According to HSE06, Al2NiLu (Cmcm) (crystal structure from r2SCAN, cell edges a, c, b in order of increasing length) has a ballistic-limit conductance per cross-sectional area, current crossing the (111) plane of 0.508 ×10¹⁵ S/m². At the HSE06 level, V5SiB2 (I4/mcm) (r2SCAN structure) shows a ballistic-limit conductance per cross-sectional area, current crossing the (001) plane of 0.497 ×10¹⁵ S/m², a ballistic-limit conductance per cross-sectional area, current crossing the (100) plane of 0.425 ×10¹⁵ S/m², a ballistic-limit conductance per cross-sectional area, current crossing the (110) plane of 0.419 ×10¹⁵ S/m², a ballistic-limit conductance per cross-sectional area, current crossing the (101) plane of 0.438 ×10¹⁵ S/m² and a ballistic-limit conductance per cross-sectional area, current crossing the (111) plane of 0.436 ×10¹⁵ S/m². At the PBEsol level, C15 Ir2Y (relaxed using the r2SCAN functional) shows a ballistic-limit conductance per cross-sectional area, current crossing the (001) plane of 0.310 ×10¹⁵ S/m², a ballistic-limit conductance per cross-sectional area, current crossing the (110) plane of 0.295 ×10¹⁵ S/m² and a ballistic-limit conductance per cross-sectional area, current crossing the (111) plane of 0.295 ×10¹⁵ S/m². At the PBEsol level, rammelsbergite (NiAs2) (Pnnm) (r2SCAN structure, axes c < a < b) shows a ballistic-limit conductance per cross-sectional area, current crossing the (001) plane of 0.538 ×10¹⁵ S/m², a ballistic-limit conductance per cross-sectional area, current crossing the (100) plane of 0.493 ×10¹⁵ S/m², a ballistic-limit conductance per cross-sectional area, current crossing the (010) plane of 0.478 ×10¹⁵ S/m², a ballistic-limit conductance per cross-sectional area, current crossing the (110) plane of 0.488 ×10¹⁵ S/m², a ballistic-limit conductance per cross-sectional area, current crossing the (101) plane of 0.553 ×10¹⁵ S/m² and a ballistic-limit conductance per cross-sectional area, current crossing the (011) plane of 0.529 ×10¹⁵ S/m². At the PBEsol level, AlPdCa (Pbcm) (structure optimized with r2SCAN, axes chosen so that b > a > c) shows a ballistic-limit conductance per cross-sectional area, current crossing the (111) plane of 0.368 ×10¹⁵ S/m². According to LAK, NbPdSi (Pnma) (r2SCAN structure, axes b < a < c) has a ballistic-limit conductance per cross-sectional area, current crossing the (111) plane of 0.385 ×10¹⁵ S/m². At the HSE06 level, L12 Ag3Mg (Pm-3m) (relaxed using the r2SCAN functional) shows a ballistic-limit conductance per cross-sectional area, current crossing the (001) plane of 0.825 ×10¹⁵ S/m², a ballistic-limit conductance per cross-sectional area, current crossing the (110) plane of 0.892 ×10¹⁵ S/m² and a ballistic-limit conductance per cross-sectional area, current crossing the (111) plane of 0.875 ×10¹⁵ S/m². According to r2SCAN+SOC, LuGa3 (Pm-3m) (remark: not checked against measurements) has a ballistic-limit conductance per cross-sectional area, current crossing the (001) plane of 0.818 ×10¹⁵ S/m², a ballistic-limit conductance per cross-sectional area, current crossing the (110) plane of 0.819 ×10¹⁵ S/m², a ballistic-limit conductance per cross-sectional area, current crossing the (111) plane of 0.804 ×10¹⁵ S/m² and a mean ballistic G/A, averaged over all planes of 0.819 ×10¹⁵ S/m². At the LAK level, AuTe2Cl (Cmcm) (crystal structure from r2SCAN, cell edges a, c, b in order of increasing length) (remark: without dispersion, so weakly bound layers or chains may lie too far apart; its Fermi surface is small, so slight doping could change this greatly) shows a ballistic-limit conductance per cross-sectional area, current crossing the (001) plane of 0.0283 ×10¹⁵ S/m², a ballistic-limit conductance per cross-sectional area, current crossing the (100) plane of 0.0364 ×10¹⁵ S/m², a ballistic-limit conductance per cross-sectional area, current crossing the (010) plane of 0.00460 ×10¹⁵ S/m², a ballistic-limit conductance per cross-sectional area, current crossing the (110) plane of 0.0346 ×10¹⁵ S/m², a ballistic-limit conductance per cross-sectional area, current crossing the (101) plane of 0.0367 ×10¹⁵ S/m² and a ballistic-limit conductance per cross-sectional area, current crossing the (011) plane of 0.0231 ×10¹⁵ S/m². At the HSE06 level, Pd5HgAs (P4/mmm) (r2SCAN structure) shows a ballistic-limit conductance per cross-sectional area, current crossing the (001) plane of 0.537 ×10¹⁵ S/m², a ballistic-limit conductance per cross-sectional area, current crossing the (100) plane of 0.483 ×10¹⁵ S/m², a ballistic-limit conductance per cross-sectional area, current crossing the (110) plane of 0.533 ×10¹⁵ S/m², a ballistic-limit conductance per cross-sectional area, current crossing the (101) plane of 0.517 ×10¹⁵ S/m² and a ballistic-limit conductance per cross-sectional area, current crossing the (111) plane of 0.531 ×10¹⁵ S/m². According to r2SCAN+SOC, Rh3Sc (Pm-3m) (remark: not checked against measurements) has a ballistic-limit conductance per cross-sectional area, current crossing the (001) plane of 1.02 ×10¹⁵ S/m², a ballistic-limit conductance per cross-sectional area, current crossing the (110) plane of 0.966 ×10¹⁵ S/m², a ballistic-limit conductance per cross-sectional area, current crossing the (111) plane of 0.975 ×10¹⁵ S/m² and a mean ballistic G/A, averaged over all planes of 0.988 ×10¹⁵ S/m². At the r²SCAN level, L12 TiPd3 (Pm-3m) (r2SCAN structure) shows a ballistic-limit conductance per cross-sectional area, current crossing the (001) plane of 0.236 ×10¹⁵ S/m², a ballistic-limit conductance per cross-sectional area, current crossing the (110) plane of 0.240 ×10¹⁵ S/m² and a ballistic-limit conductance per cross-sectional area, current crossing the (111) plane of 0.239 ×10¹⁵ S/m². At the HSE06 level, YIr4B4 (P42/n) (r2SCAN structure) shows a ballistic-limit conductance per cross-sectional area, current crossing the (001) plane of 0.364 ×10¹⁵ S/m², a ballistic-limit conductance per cross-sectional area, current crossing the (100) plane of 0.142 ×10¹⁵ S/m², a ballistic-limit conductance per cross-sectional area, current crossing the (110) plane of 0.146 ×10¹⁵ S/m², a ballistic-limit conductance per cross-sectional area, current crossing the (101) plane of 0.331 ×10¹⁵ S/m² and a ballistic-limit conductance per cross-sectional area, current crossing the (111) plane of 0.306 ×10¹⁵ S/m². According to HSE06, Ni3SrGe2 (P6_3/mmc) (remark: not checked against measurements; this method has a lower state, which isn't used) has a ballistic-limit conductance per cross-sectional area, current crossing the (0001) plane of 0.127 ×10¹⁵ S/m², a ballistic-limit conductance per cross-sectional area, current crossing the (10-10) plane of 0.725 ×10¹⁵ S/m², a ballistic-limit conductance per cross-sectional area, current crossing the (11-20) plane of 0.707 ×10¹⁵ S/m², a ballistic-limit conductance per cross-sectional area, current crossing the (10-11) plane of 0.706 ×10¹⁵ S/m² and a mean ballistic G/A, averaged over all planes of 0.571 ×10¹⁵ S/m². According to LAK, Pd4Sc5Si6 (Immm) (r²SCAN geometry, a < b < c setting) has a ballistic-limit conductance per cross-sectional area, current crossing the (111) plane of 0.256 ×10¹⁵ S/m². At the HSE06 level, Zn5Ba (Cmcm) (r2SCAN-relaxed structure, c < b < a) shows a ballistic-limit conductance per cross-sectional area, current crossing the (111) plane of 0.421 ×10¹⁵ S/m².